CaSrGe (Pnma) by DFT (r2SCAN) => lattice thermal conductivity in its best direction at 300 K by the Boltzmann equation in r2SCAN 1.89 W/(m K)
MgIn2GeN4 (I-42m) by r²SCAN+rVV10 => lattice thermal conductivity in its best direction at 300 K by the Boltzmann equation in r2SCAN 65.85 W/(m K)